DFT results

- substrate-free Hf$_{0.5}$Zr$_{0.5}$O$_2$ film 8 cation layers thick, cut parallel to the (101) plane of the tetragonal P42/nmc crystal, hkl for a 3.6 × 3.6 × 5.2 Å cell, Hf/Zr planes alternating, 4 × (O → 2 F) per face per 45 Å²: r²SCAN+rVV10 (remark: not checked against measurements; the film left that phase as it relaxed, and what it became depends on the search) cation interlayer relaxation Δd_1,2 vs. bulk (counted from the higher-E$_{vac}$ surface) 8.6 %, cation interlayer relaxation Δd_2,3 vs. bulk (counted from the higher-E$_{vac}$ surface) 0.8 %, cation interlayer relaxation Δd_3,4 vs. bulk (counted from the higher-E$_{vac}$ surface) 1.3 %, cation interlayer relaxation Δd_4,5 vs. bulk (counted from the higher-E$_{vac}$ surface) 1.5 %, cation interlayer relaxation Δd_5,6 vs. bulk (counted from the higher-E$_{vac}$ surface) 1.5 %, cation interlayer relaxation Δd_6,7 vs. bulk (counted from the higher-E$_{vac}$ surface) 0.7 %
- Ruddlesden–Popper (RP) compound Ca$_2$ZrO$_4$, (001) film under -2% biaxial strain, Pbca: LDA (remark: not checked against measurements) total-energy difference (strained minus stress-free cell) 69.5 meV per formula unit, ⟨σ$_∥$⟩ (tension positive) -4.7 GPa
- TiSi [Pnma], free-standing 0.54 nm thick (010) film, 3 atomic layers, 300 K, current along [100]: PBEsol on rescaled r²SCAN geometries (remark: not checked against measurements) ballistic-limit G/W (chemical potential shift Δμ = -0.2 eV) 2.93 G₀/nm, ballistic-limit G/W (chemical potential shift Δμ = -0.1 eV) 1.90 G₀/nm, ballistic-limit G/W (chemical potential shift Δμ = +0.1 eV) 1.92 G₀/nm, ballistic-limit G/W (chemical potential shift Δμ = +0.2 eV) 2.47 G₀/nm
- transformation of NH$_3$ plus GeH$_2$(GeH$_3$)$_2$ into H$_2$ plus GeH(NH$_2$)(GeH$_3$)$_2$ under aqueous conditions, 1 M undissociated species in pure water, implicit solvent only: PBE0-D3(BJ)/SMD//B3LYP-D4 (remark: checked against only a few measurements) ΔG of reaction (25 °C) 36.5 kJ/mol
- underdense amorphous InGaZnO$_4$ of density 5.24 g/cm³, H atom (of a hydroxyl; nearest O at 0.970 and 2.13 Å; its O has Zn at 2.12 Å (which has 4 O), In at 2.25 Å (5 O), In at 2.40 Å (6 O)) at interstitial H (charge +1; as a hydroxyl; nearest metals In at 2.8 Å, Zn at 2.9 Å, In at 3.0 Å, Zn at 3.0 Å and In at 3.1 Å): HSE06 on r²SCAN geometries (remark: such values missed their lab check, which had only other elements; a learned potential made the glass; includes a lasting rearrangement of the glass) nuclear quadrupole coupling constant C_Q of ²H 0.285 MHz, asymmetry η$_Q$ of the quadrupole coupling tensor 0.01
- pristine ruthenium (0001) substrate, surface Ru atom (bonded to H and 9 Ru; level with the adsorbate-free surface's top heavy atom; one of 4 alike) beside reacted H2 (split into 2 × H (on Ru)), 0.99 nm⁻² coverage: PBEsol ΔSCF on r²SCAN+rVV10 geometries (remark: other products may be lower) binding energy of the Ru 3d5/2 photoemission line (zero at the Fermi level, calibrated using one measured line) 279.69 eV, Ru 3d5/2 binding energy shift relative to the substrate peak -0.30 eV
- free-standing ZrO$_2$ slab (parent phase: monoclinic P21/c, orientation: (110), cation layers: 8), 39 Å² surface cell, 1 O swapped for NH on each of the top and bottom faces: r²SCAN on r²SCAN+rVV10 geometries (remark: not checked against measurements) surface energy σ (mean of both faces, relative to the crystal and free NH3 and H2O at 0 K) 2.00 J/m², relative energy ΔE with the bulk m-phase (P21/c) and isolated NH$_3$ and H$_2$O at 0 K as reference states 602.3 meV per cation, ΔE$_{rxn}$ of the bare slab with NH$_3$, evolving H$_2$O, per O exchanged for NH (negative if exothermic) 1.230 eV
- SiH2Cl2 adsorbed on Co/Si-terminated CoSi(100) precovered with 8.5 Cl per nm², 1.17 nm² cell: rev-vdW-DF2 (remark: this method missed its lab check on clean surfaces; the surface itself rearranges; it may split as it lands) E$_{ads}$ (negative if bound) -0.31 eV
- BaTiO$_3$(001) slab in the tetragonal P4mm phase between two O-terminated RuO$_2$(110) contacts held at equal potential, 11 cation planes thick, ending in TiO2, rutile RuO2 strained to fit the film, abrupt single-domain model: RPBE on r²SCAN+rVV10 geometries (remark: not checked against measurements; sensitive to spin) out-of-plane electric field E$_z$ inside the film (negative if antiparallel to P) -0.2 MV/cm
- methylated amorphous SiO2 (a model of SiOCH), with 2.8 Si-CH3 and 1.4 OH per nm², H2 adsorbed on a full inhibitor layer of (dimethylamino)trimethylsilane (bound by SiMe3(NMe2) + H* → SiC3H9* + C2H7N; 0.7 per nm²), 1.45 nm² cell: optB88-vdW//r²SCAN+rVV10 (remark: r2SCAN+rVV10 missed its lab check on layers' densities and losses; one patch of a glass that a learned potential made; the slab may have a lower form) non-dissociative adsorption energy (negative if bound) -0.06 eV
- gaseous Sb(SH)2, name: bis(sulfanyl)antimony: ωB97M-V//ωB97X-D3(BJ) (remark: not checked against measurements) vertical IP 7.48 eV, adiabatic ionization energy 7.33 eV, EA (vertical) 1.24 eV, adiabatic electron affinity (AEA) 1.85 eV, E(neutral) − E(anion) at the anion's equilibrium geometry 2.01 eV
- tetragonal PbTiO$_3$(001) thin film (space group P4mm) with platinum (001) top and bottom electrodes shorted together, 17 cation planes thick, ending in PbO, fcc Pt strained to fit the film, abrupt single-domain model, with Ca in place of all the outermost cations at its top interface: RPBE on r²SCAN+rVV10 geometries (remark: not checked against measurements) E$_{up}$ − E$_{down}$ per unit area 1.57 J/m²
- hydrogen interstitial (H_i) in a-In-Ga-Zn-O with In:Ga:Zn = 2:2:1, S6 (168-atom structural model): HSE06 + transition-state theory with r²SCAN prefactors (remark: a learned potential made the glass; the activation energy is too high, to judge by measurements; corrected for the glass's own relaxation) log10 diffusion coefficient (cm²/s) of the defect with charge +1 at T = 100 °C -18.6, log10 diffusion coefficient (cm²/s) of the defect with charge +1 at T = 200 °C -15.0, log10 diffusion coefficient (cm²/s) of the defect with charge +1 at T = 300 °C -12.6, log10 diffusion coefficient (cm²/s) of the defect with charge +1 at T = 400 °C -10.9
- amorphous In2O3, O atom (of a hydroxyl; neighbours In at 2.27 Å (which has 4 O), In at 2.32 Å (5 O), In at 2.34 Å (5 O); H at 0.993 Å; 0.99 Å from the defect) at interstitial H (charge -1; as a hydroxyl; nearest metals In at 2.6 Å, In at 2.7 Å, In at 2.8 Å, In at 2.8 Å and In at 3.1 Å): LAK on r²SCAN geometries (remark: such values missed their lab check; a learned potential made the glass; it may ionize in a larger cell; metals trap two of the electrons, and in HSE06 such forms are almost never as stable as charge +1; includes a lasting rearrangement of the glass) ¹⁷O quadrupole coupling C_Q (eQV_zz/h) -4.26 MHz, asymmetry η$_Q$ of the quadrupole coupling tensor 0.50
- single Co adatom on the Au(111) surface: transition-state theory on RPBE with r²SCAN+rVV10's prefactor (remark: the same calculation in r2SCAN+rVV10 missed its lab check on barriers) adatom hop rate per path along the easy diffusion direction at 25 °C 1.3e+11 s⁻¹
- initially bare InP(110), after adsorbing 1.4 H per nm², 1.47 nm² cell: r²SCAN+rVV10 mean atoms-in-molecules (AIM) charge by Bader partitioning for added H with P coordination number 1 -0.50 e, mean bonded H-P interatomic distance, added H attached to 1 P 1.423 Å